Computed values

Formula, Symmetry, Case, Theory, Remark, Result
Np1 O5 Se1, -, "substitutional scandium impurity at the neptunium site in a sheet, 1 in 4", GGA-PBEsol, -, net spin magnetization integrated over the cell 0.000 Bohr magnetons
ordered PtSe1.5Te0.5, #12, -, rVV10, -, electronic density of states near the Fermi level (within about 0.4 eV) 0.342 states/eV per atom
RuRh, P-3m1, "(0001) surface, 17.1 Å film", r²SCAN, -, mean nearest-neighbour distance 2.616 angstrom; vertical distance between the film's topmost and bottommost nuclei 14.90 angstrom; smallest interatomic separation 2.590 angstrom
beta-MgMoO4, -, "substitutional zinc impurity at the molybdenum site (site 2 of 2), 1 in 4", r²SCAN+rVV10, doubtful: it includes the strain energy of another functional's geometry, energy of substitution 10.7 eV